We ran HSE06+D3 on SeO2 (Pmc21) and found that its lattice constant a is 5.071 Å, its lattice constant b is 4.499 Å, its lattice constant c is 7.813 Å, its density is 4.136 g/cm³, its mean distance to the nearest neighbour is 1.676 Å and its shortest distance from O to its first shell of neighbours is 1.617 Å. Measurements on SeO2 (selenolite, tetragonal, P42/mbc) find a density of 4.161 g/cm³ (299 K, X-ray diffraction).

When RhPt<sub>5</sub> (#12) (+2.4% uniaxial strain along [100]) is calculated with r2SCAN, the lattice constant a is 12.37 Å, the lattice constant b is 2.745 Å, the lattice constant c is 5.501 Å, the density is 19.74 g/cm³, the mean distance to the nearest neighbour is 2.731 Å and the shortest distance from Pt to its first shell of neighbours is 2.724 Å.

When Ge2S3Se (Pm) (-2% biaxial strain in the (100) plane) is calculated with r²SCAN+rVV10, the lattice constant a is 6.052 Å, the lattice constant b is 3.393 Å, the lattice constant c is 5.863 Å, the density is 4.419 g/cm³, the mean distance to the nearest neighbour is 2.405 Å and the shortest distance from Ge to its first shell of neighbours is 2.375 Å.

We ran HSE06+D3 on LiO<sub>2</sub>Cl (#63) (at 3 GPa) and found that its lattice constant a is 5.122 Å, its lattice constant b is 6.616 Å, its lattice constant c is 5.870 Å, its density is 2.484 g/cm³, its mean distance to the nearest neighbour is 1.647 Å and its shortest distance from O to its first shell of neighbours is 1.540 Å.